DFT results

We ran r2SCAN meta-GGA on YZnGa(10$\bar{1}$0) surface (space group P6$_{3}$/mmc) (top layer ZnGa, then 2 Y) and found that its workfunction is 4.87 eV.
When O-site Cl paired with O-site N in beta-Ga$_{2}$O$_{3}$ (space group C2/m) is calculated with HSE06 hybrid DFT (remark: Cl_O–N_O(+4) may not be converged), the net spin moment at charge +4 is 2 μ_B.
When a Te-site vacancy in MgHg$_{2}$CdTe$_{4}$ (space group I$\bar{4}$2m) is calculated with r²SCAN+rVV10 with HSE06 band edges, the transition level ε(0/2+) measured from the VBM is 0.60 eV, the transition level ε(0/2+) measured down from the CBM is 0.51 eV, the transition level ε(2−/0) measured from the VBM is 0.85 eV and the transition level ε(2−/0) measured down from the CBM is 0.26 eV.
When the H interstitial in InGa$_{2}$N$_{3}$ (space group Cmc2$_{1}$) is calculated with DD-RSH-CAM, the transition level ε(0/+) measured from the VBM is 2.41 eV and the transition level ε(0/+) measured down from the CBM is 0.02 eV.